First-principles data

Task: estimate the r²SCAN result for AgSbO3 (space group F-43m).
Answer: magnetic moment 0.00 μB per atom

Q: What does r2SCAN+rVV10 give for LiPdIn2 (space group Fm-3m)?
A: The magnetic moment is 0.00 μB per atom.

Q: What does r2SCAN+rVV10 give for Cd2Al4Cr6Te15 (space group P31m) (remark: the magnetic order is undecided)?
A: The magnetic moment is 0.81 μB per atom.

Q: What does r²SCAN give for Zn12Sn5Si7N24 (space group C2)?
A: The magnetic moment is 0.00 μB per atom.